DFT results

With SCAN, we obtain for a sheet of HfSnSe2Te2 (space group Pm) (2 layers) an electronic DOS in a window of about ±0.2 eV centered on the Fermi energy of 0.237 states/eV per atom.
With DFT (LDA), we obtain for the fcc Cu(001) surface (8.9-Å-thick slab) (remark: doubtful) an electronic DOS in a window of about ±0.2 eV centered on the Fermi energy of 0.318 states/eV per atom.
With optB88-vdW, we obtain for the hexagonal LaRu3SiSb(11-20) surface (space group #187) (11.5-Å-thick slab) an electronic DOS in a window of about ±0.2 eV centered on the Fermi energy of 0.833 states/eV per atom.
With DFT-r2SCAN, we obtain for the orthorhombic Cu2NiSn(001) surface (space group #63) (4.3-Å-thick slab) (remark: doubtful) an electronic DOS in a window of about ±0.2 eV centered on the Fermi energy of 0.603 states/eV per atom.
Calculations on the rhombohedral ZrTiN2(11-20) surface (space group #166) (4.6-Å-thick slab) with DFT (LDA) (remark: doubtful) yield an electronic DOS in a window of about ±0.2 eV centered on the Fermi energy of 0.536 states/eV per atom.
Calculations on tetragonal Zr2Rh (space group #140) with DFT (LDA) yield an electronic DOS in a window of about ±0.2 eV centered on the Fermi energy of 1.372 states/eV per atom.
Calculations on the (110) surface of TeSe (space group P4/mmm) (11.6 Å film) with DFT-PBEsol yield an electronic DOS in a window of about ±0.2 eV centered on the Fermi energy of 0.515 states/eV per atom.
Calculations on the trigonal MnFeNi(11-20) surface (space group #156) (6.1-Å-thick slab) with DFT-r2SCAN (remark: doubtful) yield an electronic DOS in a window of about ±0.2 eV centered on the Fermi energy of 1.451 states/eV per atom.
With rev-vdW-DF2, we obtain for the B27-TiB(001) surface (9.0-Å-thick slab) an electronic DOS in a window of about ±0.2 eV centered on the Fermi energy of 0.723 states/eV per atom.
With DFT-PBEsol, we obtain for the (10-10) surface of MoSiC2 (space group P63mc) (13.4 Å film) an electronic DOS in a window of about ±0.2 eV centered on the Fermi energy of 0.405 states/eV per atom.
With DFT-PBEsol, we obtain for orthorhombic TiNbSi4 (space group #22) an electronic DOS in a window of about ±0.2 eV centered on the Fermi energy of 0.254 states/eV per atom.
Calculations on the tetragonal ZrTaC2(110) surface (space group #123) (9.1-Å-thick slab) with DFT-r2SCAN yield an electronic DOS in a window of about ±0.2 eV centered on the Fermi energy of 0.203 states/eV per atom.
Calculations on the (010) surface of HfTiSi4 (space group Amm2) (3.6 Å film) with DFT-PBEsol yield an electronic DOS in a window of about ±0.2 eV centered on the Fermi energy of 0.926 states/eV per atom.
With DFT-r2SCAN, we obtain for the δ-WN(11-20) surface (space group #187) (14.3-Å-thick slab) an electronic DOS in a window of about ±0.2 eV centered on the Fermi energy of 0.470 states/eV per atom.
Calculations on the monoclinic CoNiAl2(100) surface (space group #4) (4.6-Å-thick slab) with DFT-r2SCAN yield an electronic DOS in a window of about ±0.2 eV centered on the Fermi energy of 0.754 states/eV per atom.
With DFT-PBEsol, we obtain for Mo3Sn (space group P63/mmc) an electronic DOS in a window of about ±0.2 eV centered on the Fermi energy of 0.660 states/eV per atom.